the Nb-Rh-Hg compound NbRh2Hg [I4/mmm] (-2% biaxial strain in the (001) plane) was studied in PBEsol, where its volume equals 15 Å³/atom.